First-principles data

- Na10In2Se3S5 (P1): MACE-MPA-0 (machine-learned potential) transverse speed of sound in a polycrystal 1.900 km/s, elastic Debye temperature 215.2 K
- TiNbO4 (I-4m2), (100) surface, 3.9 Å film: MACE-MPA-0 (machine-learned potential) surface energy 0.65 J/m²
- barium iron tantalum oxide Ba2FeTaO6 (P4/mmm): DFT (LDA) formation energy -2.97 eV per atom
- As2S2Te (I41md): PBEsol+D3 (remark: doubtful: it relaxed to a cell whose proportions differ from the given one's by over 8%) volume 23.3 Å³ per atom
- (001)-oriented B1 PbTe surface, 16.4 Å thick layer: DFT-PBEsol surface energy 0.26 J/m²
- gallium nitride GaN, Mn_Ga, substitution level 1/18: DFT-PBE net spin moment of the cell 4 μB, largest spin moment on one atom 3.521 μB
- SnSSe (P3m1), two-dimensional structure, N = 5 layers: PBE+D3(BJ) calculated smallest direct gap 1.008 eV
- Pt6GaSn intermetallic (P4/mmm), neutral V_Pt (next to 8 Pt and 4 Sn), 32-atom host supercell: DFT (LDA) density of states within about 0.4 eV of the Fermi level 0.481 states/eV per atom
- Mo2W2Te5SSe2 (Cm), Sb_Te (site 4 of 5), substitution level 1/10: PBEsol0 calculated widest gap near the Fermi level 0.587 eV, calculated gap between filled and empty levels 0.000 eV
- GaAlIn3AsSb4 (Cm): PET-MAD-S 1.6 (machine-learned potential) shear modulus (Hill average) 24.45 GPa, Young's modulus (Hill average) 62.60 GPa, highest zone-centre vibration of the computed cell 306.3 cm⁻¹, energy of mixing from In3Al2AsSb4 and In3Ga2AsSb4 in the Cm structure -6.360 meV/atom
- Sc2AsPO8 (I-4m2): PW91 (remark: doubtful: it includes the strain energy of another functional's geometry) energy of mixing from ScPO4 and ScAsO4 in the I41/amd structure 4.424 meV/atom
- TaSiC2 (P3m1), neutral Ta vacancy, 36-atom cell: DFT-PBEsol density of states within about 0.4 eV of the Fermi level 0.259 states/eV per atom
- BN (P-6m2), sheet, 5 layers: revPBE electron affinity 1.24 eV [experimental value: BN (cubic, F-43m): electron affinity = -0.3 eV]
- RhPd intermetallic (P-6m2): DFT-PBE lattice constant a 2.748 Å, lattice constant c 4.510 Å, density 11.78 g/cm³, mean distance to the nearest neighbour 2.748 Å, mean distance from Pd to its 12 nearest neighbours 2.753 Å
- NbMnGe4 (C2/m): MACE-MPA-0 (machine-learned potential) volume 15.9 Å³ per atom
- titanium gallium chloride TiGaCl6 (R3), two-dimensional structure, N = 2 layers: DFT (LDA) ionization potential 5.64 eV
- (11-20)-oriented ordered In0.5Ga0.5N surface (P3m1), 10.1 Å thick layer: PBE+D4 electron affinity 4.62 eV
- CoC2N2S2 (C2/m), two-dimensional structure, 1-layer: HSEsol ionization potential 5.82 eV
- ordered W0.75Mo0.25Si2 (P2/m): DFT-r2SCAN lattice constant a 4.516 Å, lattice constant b 4.543 Å, lattice constant c 7.850 Å, β of the conventional cell 90.37 °
- cobalt platinum silicide CoPtSi4 (R-3m), (11-20) slab, 7.7 Å thick layer: DFT-PBE work function 5.10 eV
- CoCuAl2 intermetallic (P4/mmm): DFT-PBE density of states within about 0.2 eV of the Fermi level 0.385 states/eV per atom, mean Fermi velocity 5.485 10⁵ m/s, spin polarisation near the Fermi level 2.01 %, largest spin moment on one atom 0.467 μB
- Nb2Ta2AsP3 (C2): DFT-PBEsol density of states within about 0.4 eV of the Fermi level 0.217 states/eV per atom
- scandium aluminum oxide ScAl3O6 (R3), Co_Sc, substitution level 1/4: DFT-PBEsol lattice constant a 4.887 Å, lattice constant c 13.18 Å, mean distance from the doped site to its 6 nearest neighbours 1.956 Å, change in volume per atom -1.716 %
- B20 NiSi, Al_Ni, 12.5% Al substitution: DFT (LDA) density of states within about 0.4 eV of the Fermi level 0.430 states/eV per atom